First-principles data

With DFT (r2SCAN), we obtain for Si: the Si(001) surface with 1 B and 3 Ge added, and 1 Si removed, structure 76ca84 an energy relative to the initial configuration of -0.52 eV.

Calculations on WS2, doped with 10^20.68 cm⁻³ Nb, grown at 950 °C with anion share 0.7 with VASP (PBEsol with hybrid band edges) yield a log₁₀ of the valence-band hole concentration in cm⁻³ of 20.68 and a chemical-potential supersaturation of 0.248 eV.

Calculations on the (110) surface of MnBi₂ (#140) with RPBE yield a DFT (RPBE) adsorption energy for H* of 0.48 eV, a RPBE adsorption energy of CH₃ of 1.32 eV and a DFT-RPBE adsorption energy of atomic hydrogen minus that of CH₃ of -0.84 eV.

Calculations on the (100) surface of PbHfO₄ (#65) with band alignment in G0W0 (on r2SCAN's bands) yield a G0W0 ionization potential of 8.69 eV and a one-shot GW electron affinity at the most stable facet of 5.91 eV.

With DFT (r2SCAN), we obtain for CaHf₂Pd₂ (#139) a magnetic moment per atom of 0.0 μB/atom.

Calculations on AlAsO4 (R32) with r2SCAN+rVV10 yield a me* of 0.66 m_e.

With r2SCAN+rVV10, we obtain for the (101̄2) surface of CaCuAs (#194) a surface energy per unit area of 1.1 J/m².

Calculations on the Pt electrode separated from the Si(110) substrate by 3 GaP planes with our DFT code (LDA) yield an n-type Schottky barrier height of 0.755 eV, a log10 of the density of states at midgap of 13.42 per eV and cm² and a work per unit area to separate the interface into two free surfaces of 2.16 J/m².

With VASP (PBEsol with hybrid band edges), we obtain for ZnTe (dopant: Li, doping density: 10^18.3/cm³, growth: 1000 °C at anion share 1) a log₁₀ of the valence-band hole concentration in cm⁻³ of 18.19, a log10 of the solubility limit in cm⁻³ of 21.08 and a chemical-potential supersaturation of -0.649 eV.

With r2SCAN+rVV10, we obtain for Na₃SmBr₆ (#148) a ρ of 3.75 g/cc and an energy relative to competing phases of 36 meV/atom.

With hybrid DFT (HSE06), we obtain for Cs₂SnO₂ (#2) a calculated smallest valence-to-conduction band separation at the same k-point of 3.05 eV.

Calculations on Y₅Ni₂Bi (#140) with DFT (r2SCAN) yield a volume of 25 Å3/atom.

Calculations on AgCdSb2O7 (R3m) with DFT (r2SCAN) yield a volume of 12 Å3/atom.

Calculations on lithium at the zinc position in Zn₃S₂Cl₂ (#47) with r2SCAN, against HSE06's band edges yield a donor depth below Ec of 4.07 eV, a dopant acceptor ionisation energy (Ea − Ev) of 1.13 eV and an ionisation energy of the defect's deepest level with respect to the closer band edge of 1.13 eV.

With PBEsol Born-Oppenheimer dynamics, we obtain for knock-on displacement of Al in GaAs at a strain of +2.2% a displacement threshold energy of 7.08 eV.

Calculations on Cu₂ZrGeS₄ (#12) with DFT (r2SCAN) yield a volume of 19 Å3/atom.

With r2SCAN+rVV10, we obtain for HfGeTe (#129) an enthalpy of formation of -0.8 eV per atom.

With VASP (LAK), we obtain for the cation-first AlSb-on-Ga₃InSb₄ heterojunction at a strain of +0% (remark: positive if it keeps its carrier in the second material) a VBM offset of 0.458 eV and a CBM offset of 0.687 eV.

Calculations on CuI (dopant: Se, doping density: 10^15.1/cm³, growth: 200 °C at anion share 1) with VASP (PBEsol with hybrid band edges) yield a log₁₀ of the valence-band hole concentration in cm⁻³ of 19.03, an EA − EV of 0.375 eV, a log10 of the number of compensating elementary charges per cm³ of 16.11 and a chemical-potential supersaturation of -0.000220 eV.

With DFT-PBEsol, we obtain for Si-terminated 3C-SiC(111) covered with 1/3 ML each of H, OLi and SH at −3% strain an energy of grafting of -0.857 eV per site.

With DFT (r2SCAN), we obtain for Ca₃Cu₂Si₂ (#44) an enthalpy of formation of -0.4 eV per atom.

Calculations on MgBe₂N₂ (#164) with hybrid DFT (HSE06) yield a calculated smallest valence-to-conduction band separation at the same k-point of 6.60 eV.

Calculations on CsKSi₂H₆ (#166) with DFT-PBE yield a volume of 22 Å3/atom.

With r2SCAN+rVV10, we obtain for the (101) surface of CsRb₂BN₂ (#139) an E_vac − E_VBM of 0.9 eV.